First-principles data

formula	symmetry	theory	result
PbS₄SiZn	R3m, rhombohedral	PBE+D3(BJ)	length of lattice vector a 3.546 Å; unit-cell parameter c 42.79 Å; calculated density 4.584 g cm⁻³; mean distance to the closest neighbouring atom 2.414 Å; d_min(Pb–first shell) 2.624 Å; maximum distance from Pb to its first-shell neighbors 2.624 Å
As₂BaNiPd	I4̄m2, tetragonal	MACE-MPA-0 (machine-learned potential)	E_f -0.67 eV/atom